DFT results

Task: estimate the r²SCAN on HSE06 geometries result for Re on Al's site in alpha-Al2O3 (R-3c) (charge +2, spin 1, about C1 symmetry, nucleus: O with 3 Al at 1.88 to 2.05 Å and 1 Re at 1.95 Å, 1.95 Å from the atom with the most spin) (remark: in a test radical the isotropic part was over 25% off the all-electron value).
Answer: a$_{iso}$(¹⁷O) -8.79 MHz and A$_{dip}$(¹⁷O) (A∥ = A$_{iso}$ + 2A_dip) 4.84 MHz

Task: estimate the r²SCAN on HSE06 geometries result for In on Hf's site next to interstitial Li in monoclinic HfO2 (P21/c) (charge -1, spin 1/2, about C1 symmetry, nucleus: O with 4 Hf at 2.14 to 2.24 Å, 3.84 Å from the atom with the most spin) (remark: this charge is never the stable one; in a test radical the isotropic part was over 25% off the all-electron value).
Answer: a$_{iso}$(¹⁷O) -4.91 MHz and A$_{dip}$(¹⁷O) (A∥ = A$_{iso}$ + 2A_dip) -3.37 MHz

Q: What does DD-PBE0 on HSE06 geometries give for an Ir$_\text{Zr}$ center in monoclinic ZrO$_2$ (P2$_1$/c) (charge -2, spin 1/2, about C1 symmetry, nucleus: O with 3 Zr at 2.05 to 2.14 Å, 3.11 Å from the atom with the most spin) (remark: this charge is never the stable one)?
A: The a$_{iso}$(¹⁷O) is -2.93 MHz, the A$_{dip}$(¹⁷O) (A∥ = A$_{iso}$ + 2A_dip) is -0.89 MHz, the ¹⁷O quadrupolar coupling constant C$_Q$ is -0.73 MHz and the N↑ − N↓ in the atom's Voronoi cell is 0.005 electrons.